Pt3Sb4Se2 (P31m) | r2SCAN+rVV10 | bulk modulus 68 GPa
Lu$_{4}$AlN$_{3}$ (P6$_{3}$/mmc), (10$\bar{1}$2) facet | r2SCAN+rVV10 | surface energy 1.87 J/m2